{"compound": "HgZn4S4Te", "space_group": "R3m", "method": "r2SCAN+rVV10", "harmonic mean of the directional hole effective masses [m_0]": 0.288}